Simulation summary

With HSE06, we obtain for a neutral Ga-on-Ti antisite (site 1 of 2) in Ti6GaSi [P-6m2] (24-atom cell) a mean density of states in a window of roughly ±0.4 eV centred on E$_{F}$ of 0.524 states/eV per atom.
Calculations on the (10-10) facet of LiYCu$_{2}$P$_{2}$ [No. 164] (film thickness 3.4 Å) with HISS (remark: doubtful) yield an EA of 3.8 eV.
Calculations on K4CdBi2 [R-3m] with B1WC yield a computed largest gap near E$_{F}$ of 1.083 eV and a computed energy gap between occupied and unoccupied states of 1.083 eV.
Calculations on Ni5AlSeS [Cmcm] with LDA (remark: doubtful: it includes the strain energy of another functional's geometry) yield a formation energy from the elements of -0.5 eV/atom.
With PET-OMat-S (machine-learned potential), we obtain for Vac$_\text{Pt}^{0}$ in Pt$_{2}$AuCu$_{5}$ [No. 139] (32-atom supercell, referenced to the pure elements) an E$_{f}$ of 1.5 eV.
Calculations on the (1 1 0) facet of SrSbS$_{2}$I [No. 11] (film thickness 8.4 Å) with HSE06 (remark: doubtful: the cells may differ in a second way, such as a distortion that only some of them made, so their differences needn't come from the stated change) yield a computed minimum direct band gap of 3.036 eV.
Calculations on MgCd$_{2}$Zn$_{3}$Te$_{6}$ [No. 8] with HSE06 yield a computed largest gap near E$_{F}$ of 1.865 eV and a computed energy gap between occupied and unoccupied states of 1.865 eV.
With PET-MAD-S 1.6 (machine-learned potential), we obtain for CaAg6Ga4 [P-6m2] a bulk modulus B$_{0}$ of 74 GPa.